Calculated properties

polar orthorhombic ZrO2 (space group 29) with cation-site Ga at 6.25% and compensating O vacancies on 1.56% of the O sublattice, (001) thin film under -2% biaxial strain, one quasirandom Zr30Ga2O63 supercell; r²SCAN+rVV10; average volume per cation: 32.81 Å3; mean polar shift of the anions from ideal fluorite positions: 0.254 Å; average biaxial film stress σf (compressive negative): -9.1 GPa
beta-silicon nitride in P63/m, Al interstitial, charge state +3; PBEsol (partly with r²SCAN force constants) + T-matrix (remark: not checked against measurements; the defect's scattering is probably a little low; a weak resonance can come from the cell's size; this method makes the pure crystal's conductivity far too high); resonance frequency for phonon scattering: 3.9 THz